{"formula": "Mg6AlO8", "sg": "Fm-3m", "case": "neutral O vacancy (V(O)) (6-fold site), 60-atom simulation cell", "xc": "DFT (r2SCAN)", "density of states N(E) averaged over approximately EF ± 0.4 eV [states/eV per atom]": 0.509}
{"formula": "K2MnI5", "sg": "I4mm", "xc": "vdW-DF", "remark": "doubtful: it includes the strain energy of another functional's geometry", "enthalpy of formation [eV/atom]": -1.29}
{"formula": "Mn2CoIrNi5", "sg": "Cm", "xc": "DFT (r2SCAN)", "calculated band gap [eV]": 0.00}
{"formula": "(010)-oriented Ag2SnSe3 surface", "sg": "Imm2", "case": "12.6 Å thick", "xc": "DFT (r2SCAN)", "density of states N(E) averaged over approximately EF ± 0.2 eV [states/eV per atom]": 0.047}
{"formula": "RuCd2C6N6", "sg": "P-31m", "case": "As-for-N substitution (As(N)), with 16.7% arsenic", "xc": "r2SCAN50", "calculated largest eigenvalue gap in the neighborhood of the Fermi level [eV]": 6.411, "calculated E_LUMO − E_HOMO [eV]": 6.411}
{"formula": "(100)-oriented Co3Pd surface", "sg": "I4/mmm", "case": "5.4 Å thick", "xc": "MACE-MPA-0 (machine-learned potential)", "surface energy σ [J/m^2]": 2.15}
{"formula": "(11-20)-oriented CaYRh4Sn2 surface", "sg": "P-6m2", "case": "11.1 Å thick", "xc": "hybrid DFT (HSE06)", "remark": "doubtful: it includes the strain energy of another functional's geometry", "surface energy σ [J/m^2]": 1.32}
{"formula": "YPd6Cu6", "sg": "C2/m", "xc": "r2SCAN+D3(BJ)", "density of states N(E) averaged over approximately EF ± 0.4 eV [states/eV per atom]": 0.301}